With SCAN, we obtain for Rh substituting for Ru in Na4RuH6 (R-3c) (1 in 4) a calculated largest spacing between adjacent energy levels near the Fermi level of 2.053 eV and a calculated energy separation between the highest filled and lowest empty states of 0.000 eV.
Calculations on the neutral point defect V_Pb (next to 2 Se and 4 Te) in Pb6 S1 Se2 Te3 (P1, no. 1) (24-atom cell) with HSE06 yield a calculated largest spacing between adjacent energy levels near the Fermi level of 0.849 eV and a calculated energy separation between the highest filled and lowest empty states of 0.000 eV.
With PBEsol, we obtain for Al substituting for Mn in MnCrF5 (C2/c) (1 in 4) a calculated largest spacing between adjacent energy levels near the Fermi level of 0.750 eV and a calculated energy separation between the highest filled and lowest empty states of 0.059 eV.
Calculations on NbMo2ReS8 (Imm2) with r2SCAN yield a calculated largest spacing between adjacent energy levels near the Fermi level of 0.799 eV and a calculated energy separation between the highest filled and lowest empty states of 0.799 eV.
With r²SCAN+D3(BJ), we obtain for the neutral point defect F_i in Cd3 Mg2 S8 Zn3 (Pm, no. 6) (32-atom cell) a calculated largest spacing between adjacent energy levels near the Fermi level of 2.429 eV and a calculated energy separation between the highest filled and lowest empty states of 0.000 eV.
With HSE06, we obtain for ordered In0.75Ga0.25N (R-3m, no. 166) a calculated largest spacing between adjacent energy levels near the Fermi level of 1.336 eV and a calculated energy separation between the highest filled and lowest empty states of 1.336 eV.
Calculations on the point defect Mg_In in Ga1 In1 O4 Zn1 (R3m, no. 160) (1 in 4) with HSE06 yield a calculated largest spacing between adjacent energy levels near the Fermi level of 2.970 eV, a calculated energy separation between the highest filled and lowest empty states of 0.000 eV, a net spin magnetisation per cell of 1 Bohr magnetons and a maximum spin magnetic moment on a single atom of 0.101 Bohr magnetons. Experimentally, undoped Ga1 In1 O4 Zn1 (phase not stated) has a band gap of 3.4 eV.
With HSE06, we obtain for the point defect S_Br (next to 2 Ge and 1 Mn) in Br6 Ge1 Mn2 (C2/m, no. 12) (1 in 24) a calculated largest spacing between adjacent energy levels near the Fermi level of 2.569 eV, a calculated energy separation between the highest filled and lowest empty states of 0.944 eV, a net spin magnetisation per cell of 39 Bohr magnetons and a maximum spin magnetic moment on a single atom of 4.560 Bohr magnetons.